Computed values

formula, symmetry, system, functional, result
Al3GaP2As2, #6, -, DFT (PBEsol), ΔH_f -0.46 eV per atom
sodium lithium niobium bromide NaLiNb2Br12, #7, "atomically thin sheet, 2 monolayers", PBE+D3(BJ), cleaving energy 0.27 J m-2